We ran PBEsol on HSE06 geometries on a selenium atom occupying an oxygen lattice site in quartz (silica) (No. 154) (charge +1, spin 1/2, about C1 symmetry, nucleus: Se with 2 Si at 2.28 to 2.30 Å, part of the defect and with the most spin) (remark: the isotropic part lacks core polarization; in a test radical the isotropic part was over 25% off the all-electron value) and found that its A_iso(⁷⁷Se) is -34.2 MHz and its anisotropic ⁷⁷Se hyperfine coupling constant b (A∥ = a + 2b) is 391 MHz.
When the selenium-vacancy pair (Se_Si–V_Si) in silicon (Si) (charge 0, spin 1, about C3v symmetry, nucleus: Se with 3 Si at 2.43 Å, part of the defect, 3.71 Å from the atom with the most spin) is calculated with DD-PBE0 on HSE06 geometries (remark: the ground state is unsure; the isotropic part lacks core polarization), the A_iso(⁷⁷Se) is -24.6 MHz and the anisotropic ⁷⁷Se hyperfine coupling constant b (A∥ = a + 2b) is 0.32 MHz.